DFT results

Re3Co5 (space group Pmm2), on the lattice of Re3Ru5; DFT-PBEsol (remark: doubtful); magnetic moment 0.7 μ_B/atom
KFe2Se3 (space group Cmcm, #63); DFT-PBE (remark: doubtful); magnetic moment 1.0 μ_B/atom
BaMnSb2 (space group I4/mmm, #139); DFT-PBE (remark: not the ground state); magnetic moment 1.0 μ_B/atom
Ni3Ta (space group I4/mmm, #139), keeping the Ni3Fe lattice; revPBE; magnetic moment 0.0 μ_B/atom